[r²SCAN] Nb₁₅Mn₁₆Be [Fm3̄m, cubic]: enthalpy of formation = 0.06 eV per atom
[r²SCAN] W4CoSi [P4/nbm]: mean atomic volume = 14.2 Å³ per atom
[r2SCAN+rVV10] NbVO₅ [Pnma, orthorhombic], (010) face: surface energy per unit area = 0.91 J/m²
[r²SCAN] Nb2Fe2CoSi [Cmcm], (110) surface: workfunction = 4.59 eV
[r²SCAN] V₃Mn₅Si₁₆ [Fmmm, orthorhombic], dilute As dopant: As solution enthalpy = 0.90 eV, dissolution energy of arsenic at saturation = 1.15 eV, relaxation volume of the As solute = 4.4 Å^3, solution enthalpy difference (at saturation minus from the element) = 0.25 eV
[r²SCAN] Y₈Al₃AsO₁₉ [P2₁, monoclinic], neutral O vacancy: total magnetic moment difference (cell with one vacancy minus perfect cell) = 0.00 μ_B
[r2SCAN+rVV10] PbMgI₄ [P2/m, monoclinic], (100) face: ionization energy = 6.29 eV
[r2SCAN+U ΔSCF, scaled to measurement] Ca3Al2Hf2SiO12 [I41/acd]: predicted lowest Ce³⁺ 4f → 5d excitation energy = 2.97 eV